Calculations on a freestanding sheet of MgCd2Cl6 in C2/m (thickness 1 layer) with DFT (LDA) (remark: doubtful: it includes the strain energy of another functional's geometry) yield an E_f of -1.48 eV per atom.